First-principles data

formula	system	theory	remark	result
non-crystalline HfO2 with 6.7 surface OH groups per square nanometer	reaction O-H* + ZrCl4 → O-ZrCl3* + HCl at a full inhibitor layer of butanethiol (bound by BuSH + OH* → C4H9S* + H2O; 3.3 per nm²), cell footprint 1.19 nm²	rev-vdW-DF2//r2SCAN+rVV10	not checked against measurements; from a constrained structure, not a true saddle; one patch of a glass that a learned potential made	ΔETS (vs. separated reactants) -0.57 eV; activation barrier relative to the adsorbed state 0.74 eV; change in transition-state energy due to the inhibitor (inhibited − uninhibited, most favorable site on each) 0.75 eV
methylated amorphous SiO2 (a model of SiOCH), with 2.8 Si-CH3 and 1.4 OH per nm²	reaction O-H* + Ru(EtCp)(dmpd) → O-Ru(EtCp)* + Hdmpd (Ru(EtCp)(dmpd) = (2,4-dimethylpentadienyl)(ethylcyclopentadienyl)ruthenium) at a full inhibitor layer of butylphosphonic acid (bound by BuPO3H2 + OH* → PC4H10O3* + H2O; 0.7 per nm²), 1.45 nm² cell, gas at 10 Pa	transition-state theory on r2SCAN+rVV10	not checked against measurements; from a constrained structure, not a true saddle; one patch of a glass that a learned potential made; the slab may have a lower form; the top may be a constrained point on the way into the layer; with estimated vibrations	log10(r_net / s⁻¹) per site at 150 °C, competing reactions neglected -17.1; log10(r_net / s⁻¹) per site at 250 °C, competing reactions neglected -14.1; log10(r_net / s⁻¹) per site at 350 °C, competing reactions neglected -12.0
hydroxylated hexagonal La2O3(0001), with 10.0 OH per nm²	reaction [C4H9S]* + HfCl4 → Cl* + [C4H9S]HfCl3 at a full inhibitor layer of butanethiol (bound by BuSH + OH* → C4H9S* + H2O; 5.8 per nm²), less one molecule per cell,, 1.20 nm² cell	optB88-vdW//r2SCAN+rVV10	not checked against measurements; from a constrained structure, not a true saddle; other bonds change too; the slab has a lower form; the surface has many forms, and lower ones may exist; the true top may be higher	ΔETS (vs. separated reactants) 0.17 eV; activation barrier relative to the adsorbed state 0.92 eV
W(110) (clean surface)	reaction MoO2(acac)2 → C10H13MoO6* + H* (by C-H scission; MoO2(acac)2 = bis(acetylacetonato)dioxomolybdenum) at a full inhibitor layer of bis(dimethylamino)dimethylsilane (bound by SiMe2(NMe2)2 → SiC4H12N* + C2H6N*; 1.3 per nm²), less one molecule per cell,, 1.48 nm² supercell, gas pressure 10 Pa	transition-state theory on r2SCAN+rVV10	not checked against measurements; with estimated vibrations	Arrhenius Ea of the reaction from the adsorbed state at 250 °C 0.47 eV; base-10 logarithm of the Arrhenius A factor for reaction from the adsorbed precursor state in s⁻¹ at 250 °C 13.1; decadic logarithm of the rate coefficient in s⁻¹ for reaction out of the adsorbed state at 250 °C 8.5; log10(k_rev/s⁻¹) at 250 °C 5.0; log10 γ (γ = reaction probability per collision) at 250 °C 0.0
Ru(0001) (clean surface)	reaction TiCl4 → TiCl3* + Cl* at a full inhibitor layer of acetic acid (bound by AcOH → C2H3O2* + ½ H2; 7.6 per nm²), less one molecule per cell,, 1.57 nm² supercell, gas pressure 10 Pa	transition-state theory on r2SCAN+rVV10	not checked against measurements; an inhibitor lifts off the surface, over an unknown barrier; from a constrained structure, not a true saddle; includes a rearrangement of the surface; the top may be a constrained point on the way into the layer; with estimated vibrations	base-10 logarithm of the Arrhenius A factor for reaction from the adsorbed precursor state in s⁻¹ at 250 °C 12.1; decadic logarithm of the rate coefficient in s⁻¹ for reaction out of the adsorbed state at 250 °C 8.4
amorphous Si3N4 with 4.3 NH2 and 4.3 NH per 100 Å² of surface	Si(NCO)4 adsorbed, cell footprint 1.16 nm²	ωB97M-V//r2SCAN+rVV10	not checked against measurements; one patch of a glass that a learned potential made; the slab has a lower form	adsorption energy of the intact molecule, negative when bound -1.07 eV
(2×1)-O/Mo(110) with 1/2 ML of O at 3-fold sites	reaction MoO2Cl2 → MoO2Cl* + Cl* at a full inhibitor layer of aniline (bound by aniline → C6H6N* + ½ H2; 3.9 per nm²), 1.82 nm² supercell, gas pressure 10 Pa	transition-state theory on optB88-vdW//r2SCAN+rVV10	not checked against measurements; from a constrained structure, not a true saddle; the inhibitors move aside, over an unknown barrier; the top may be a constrained point on the way into the layer; with estimated vibrations	decadic logarithm of the rate coefficient in s⁻¹ for reaction out of the adsorbed state at 400 °C 6.0
fluorine-functionalized amorphous Al2O3 at a coverage of 7.2 F/nm²	reaction [C6H6N]H* + Ru(EtCp)2 → [C6H6N]Ru(EtCp)* + EtCpH (Ru(EtCp)2 = bis(ethylcyclopentadienyl)ruthenium) at a full inhibitor layer of aniline (bound by aniline → aniline*; 0.9 per nm²), cell footprint 1.11 nm²	HSE06-D3(BJ)//r2SCAN+rVV10	not checked against measurements; an unconfirmed saddle; one patch of a glass that a learned potential made; the slab has a lower form	ΔETS (vs. separated reactants) 1.21 eV; activation barrier relative to the adsorbed state 2.20 eV
bare Co(0001)	reaction Hf(NMe2)4 → C8H23HfN4* + H* (by C-H scission; Hf(NMe2)4 = tetrakis(dimethylamido)hafnium) at a full inhibitor layer of butanal (bound by butanal → C4H7O* + ½ H2; 6.1 per nm²), less one molecule per cell,, 1.47 nm² cell, gas at 10 Pa	transition-state theory on optB88-vdW//r2SCAN+rVV10	not checked against measurements; a product has no bond to the surface, and might desorb; an unconfirmed saddle; assumes that the H is carried off; the inhibitors move aside, over an unknown barrier; the reference layer relaxed to a lower form; with estimated vibrations	log10(r_net / s⁻¹) per site at 150 °C, competing reactions neglected -17.2; log10(r_net / s⁻¹) per site at 250 °C, competing reactions neglected -15.0; log10(r_net / s⁻¹) per site at 350 °C, competing reactions neglected -13.4
bare Cu(111)	reaction Ru(EtCp)2 → C14H17Ru* + H* (by C-H scission; Ru(EtCp)2 = bis(ethylcyclopentadienyl)ruthenium) at a full inhibitor layer of isopropanol (bound by iPrOH → C3H7O* + ½ H2; 3.4 per nm²), less one molecule per cell,, 1.48 nm² cell, gas at 10 Pa	transition-state theory on optB88-vdW//r2SCAN+rVV10	not checked against measurements; the inhibitors move aside, over an unknown barrier; with estimated vibrations	Arrhenius Ea of the reaction from the adsorbed state at 250 °C 1.35 eV; decadic logarithm of the rate coefficient in s⁻¹ for reaction out of the adsorbed state at 250 °C 0.8; log10(k_rev/s⁻¹) at 250 °C 7.7; log10 γ (γ = reaction probability per collision) at 250 °C -7.5
bare TiN(100)	reaction [C6H6N]* + ZrCl4 → Cl* + [C6H6N]ZrCl3 at a full inhibitor layer of aniline (bound by aniline → C6H6N* + ½ H2; 4.5 per nm²), 1.78 nm² cell, gas at 10 Pa	transition-state theory on r2SCAN+rVV10	not checked against measurements; from a constrained structure, not a true saddle; in the adsorbed product the ligand only bridges to the surface; the constraint may raise the top; with estimated vibrations	log10(k_rev/s⁻¹) at 250 °C 7.3
wurtzite CoO(0001) with 5.7 bridging OH per nm² (a model of cobalt's native oxide), carrying the product of Ru(dmbd)(CO)3 → Ru(dmbd)(CO)2* + CO	reaction Ru(dmbd)(CO)2* + H2 → Ru(dmbd)(CO)(H2)* + CO, 1.40 nm² cell	r2SCAN+rVV10	other bonds change too	Ru–H bond length of the newly formed bond in the product 1.81 angstrom